Simulation summary

rVV10 run on monoclinic Hg2Ga2S3Se [Cm] finished: calculated electronic band gap = 0.00 eV